Simulation summary

[DFT-PBEsol] trigonal Ge2LaNi2Ti (No. 164): atomic volume = 16.9 Å^3/atom
[MACE-MPA-0 (machine-learned potential)] Ge2Bi2Se5 (Cm): atomic volume = 28.9 Å^3/atom
[DFT-PBEsol] trigonal Cu2O4ScY (No. 164), under biaxial strain of -3.6% in the (0001) plane: atomic volume = 13.2 Å^3/atom
[MACE-MPA-0 (machine-learned potential)] tetragonal CaO4Si4 (No. 141): atomic volume = 20.5 Å^3/atom